## reaction Co(acac)3* → Co(CH3C(O)CHC(CH2)O)(acac)2* + H* on Co/Si-terminated CoSi(100) precovered with 3.8 I per nm², 1.56 nm² cell, acac: acetylacetonate
harmonic transition-state theory on optB88-vdW//rev-vdW-DF2 results
remark: the same calculation in rev-vdW-DF2 missed its lab check on clean surfaces' barriers; the search may have missed a lower arrangement of the layer; any barrier to entering the layer is left out; may be too fast, as any rise to the separated fragments isn't counted
log10(s_r) at 300 °C, with s_r the reactive sticking coefficient without blocking by the layer: -5.9

## SiO₂ on 4H-SiC(0001) and (000-1), added P atom (bonded to 3 C at 1.89 to 1.91 Å; 0.6 Å into the 4H-SiC from the interface at the Si face (0001) of 4H-SiC) at a Si dangling bond (backed by three C) with P in place of the Si (charge 0; 0.6 Å into the 4H-SiC from the interface at the Si face (0001) of 4H-SiC) in a stack
PBEsol ΔSCF on HSE06 geometries results
remark: atoms' shifts narrowly missed their lab check; one small model of the interface
P 2p3/2 CEBE (zero at E_V of 4H-SiC, scale calibrated to one measured line): 129.08 eV

## pristine Ni(111), adsorbed product of the step NH3 → NH2* + H* (NH3 dissociates at a bond to H), θ = 1.20 nm⁻²
r2SCAN on r2SCAN+rVV10 geometries results
remark: the product may have lower forms
Φ_(surface+adsorbate): 4.47 eV

## reaction Pt(CH3)3Cp(g) + 8 HCOOH(g) → Pt(s) + 16 CO(g) + 15 H2(g)
ωB97M-V with measured sublimation enthalpies results
remark: this method missed its lab check
enthalpy change of the reaction at 298 K: 11.18 eV